First-principles data

## Au$_2$AgSn$_4$ [R$\bar{3}$m, no. 166], $\mathrm{Ga_{Sn}}$ center (4-fold site), dopant: Ga, 25%
v2-sregTM results
density of states within about 0.4 eV of the Fermi level: 0.363 states/eV per atom